Calculated properties

Formula; Space group; Case; Theory; Result
Cu₂FeSiS₄; I4̄2m, tetragonal; -; r²SCAN; "rms displacement of Cu along c at 298 K 0.117 Å; root-mean-square displacement of copper perpendicular to the c axis at 298 K 0.117 Å; rms displacement of Fe along c at 298 K 0.111 Å; root-mean-square displacement of iron perpendicular to the c axis at 298 K 0.095 Å; rms displacement of Si along c at 298 K 0.084 Å; root-mean-square displacement of silicon perpendicular to the c axis at 298 K 0.083 Å"
AsTe; Fm3̄m, cubic; -; PBEsol + SOC; "SC transition temperature (mu star = 0.10) 8.2 K; SC transition temperature (mu star = 0.16) 5.3 K"
La₂Ru₃Ge₅; Ibam, orthorhombic; conduction electrons; HSE06 + SOC; "Seebeck coefficient at 900 K and a carrier concentration of 1e+18 cm⁻³ 4 uV/K; Seebeck coefficient at 900 K and a carrier concentration of 1e+19 cm⁻³ 4 uV/K; Seebeck coefficient at 900 K and a carrier concentration of 1e+20 cm⁻³ 0 uV/K; Seebeck coefficient at 900 K and a carrier concentration of 1e+21 cm⁻³ -22 uV/K"
Cs₃LaY₂S₆; C2/m, monoclinic; at 300 K; r2SCAN+rVV10; "a-axis phonon thermal conductivity κph 3.1 W m-1 K-1; κL along b 2.7 W m-1 K-1; κph ∥ c 2.2 W m-1 K-1"